Within r2SCAN+U, AgCu3F6 (C2/m) is found to have a distance to the convex hull of 90 meV per atom and a ρ_calc of 5.52 g/cc. Within r2SCAN+rVV10 shifted to the HSE06 gap, C6H4N2S3 (Cc) is found to have a long-wavelength limit of the optical refractive index n_∞ of 1.94, an electronic dielectric constant of 3.77, a 589 nm refractive index of 2.00, a Δn(λ → ∞) of 0.259, a Δn at 589 nm of 0.276 and an Abbe number of 21. H₃O₄SCl (No. 62) was studied in r2SCAN+rVV10 shifted to the HSE06 gap, where its n_a(589 nm) equals 1.63, its refractive index along the b axis at 589 nm equals 1.58 and its refractive index along the c axis at 589 nm equals 1.63. Zn₆ZrHf₂ (No. 191) was studied in r²SCAN, where its hyperbolic spectral bandwidth Δ(ħω) equals 0.00 eV and its average imaginary part of the interband relative permittivity (800–2500 nm) equals 19.